Simulation summary

| formula | symmetry | case | method | remark | result |
|---|---|---|---|---|---|
| Ni$_{2}$PtPdGeSi | P4mm | - | r²SCAN | - | N(E) within ~0.2 eV of E$_{F}$ 0.166 states/eV per atom |
| AgSe2O5 | C2/c | - | rVV10 | - | formation energy -0.68 eV/atom |
| Sb$_{2}$S$_{2}$Se | R-3m | - | PET-MAD-S 1.6+D3(BJ) (machine-learned potential) | - | elastic constant C$_{44}$ 22.18 GPa; Poisson's ratio (Voigt–Reuss–Hill average) 0.267 |
| SnTa | P6/mmm | - | PBEsol | - | volume 22.6 Å^3/atom |
| Mo$_{7}$Ti | P4/mmm | - | HSE06 | - | volume 15.4 Å^3/atom |
| Ga$_{6}$In$_{2}$Se$_{7}$S | P3m1 | (0001) plane strained biaxially by +1%, remaining dimensions unchanged | PET-MAD-S 1.6+D3(BJ) (machine-learned potential) | without LO-TO splitting | highest phonon wavenumber at q = 0 (without LO–TO splitting) 316 cm⁻¹ |
| IrTa$_{8}$ | I4/mmm | - | HSE06 | - | volume 17.5 Å^3/atom |
| In$_{2}$Ti$_{3}$Mg$_{3}$ | Amm2 | - | BEEF-vdW | - | N(E) within ~0.2 eV of E$_{F}$ 0.773 states/eV per atom |
| Nb$_{2}$GaCrO$_{8}$ | C2/m | - | B3PW91 | - | maximum local spin moment 2.844 μB |
| InYNa$_{2}$I$_{6}$ | R3 | - | HSE06 | - | formation energy -1.38 eV/atom |
| La2ZrScGe2 | Immm | at 4 GPa | HSE06 | - | volume 24.5 Å^3/atom |
| Ga$_{2}$In$_{5}$Sb$_{5}$As$_{2}$ | R3m | at 3 GPa | HSE06 | - | volume 29.9 Å^3/atom |
| ZnPtMg$_{2}$ | P6$_{3}$/mmc | - | PBEsol | - | bulk modulus 91 GPa |
| Sn$_{7}$Si | R3m | (11-20) biaxial strain, ε = +1.5% | optB88-vdW | - | N(E) within ~0.2 eV of E$_{F}$ 0.093 states/eV per atom |
| Co$_{4}$CuNb | F-43m | - | r²SCAN | - | N(E) within ~0.2 eV of E$_{F}$ 1.039 states/eV per atom; spin polarization near E$_{F}$ -54.48 %; maximum local spin moment 1.697 μB |
| BaCF | C2/m | - | r²SCAN | - | volume 21.5 Å^3/atom |
| GaPt$_{2}$Ca$_{2}$ | C2/m | - | r2SCAN+SOC | - | N(E) within ~0.4 eV of E$_{F}$ 0.398 states/eV per atom |
| Sn$_{2}$Cu$_{3}$S$_{2}$ | R-3m | - | HSE06 | - | volume 17.9 Å^3/atom |
| Ru$_{2}$Zn$_{3}$Y | Cmmm | - | PET-OMat-S (machine-learned potential) | - | formation energy -0.19 eV/atom |
| Pb$_{2}$La$_{2}$S$_{3}$OCl$_{2}$ | Pm | - | PBEsol | - | cell length a 6.863 Å; lattice parameter b 4.108 Å; lattice constant c 10.70 Å; density 4.966 g/cc; mean distance to the closest neighbouring atom 2.624 Å; β (conventional cell) 104.1 ° |
| CaSrBa$_{2}$Sb$_{2}$ | P-4m2 | - | PET-MAD-S 1.6 (machine-learned potential) | without LO-TO splitting | highest phonon wavenumber at q = 0 (without LO–TO splitting) 171 cm⁻¹ |
| Cu$_{4}$NaP$_{3}$ | R-3m | - | PBEsol | - | formation energy -0.13 eV/atom |
| anticotunnite Li$_{2}$S | - | (100) plane strained biaxially by -1.5%, remaining dimensions unchanged | HSE06 | - | theoretical direct gap E$_{g}$,dir 5.140 eV |
| Mo$_{3}$TaZr$_{2}$ | P2/m | - | r²SCAN | - | N(E) within ~0.2 eV of E$_{F}$ 1.020 states/eV per atom; polarization-averaged intraband plasma energy 6.634 eV; mean ρ$_{0}$ × λ over crystal directions 6.295 10⁻¹⁶ Ω m² |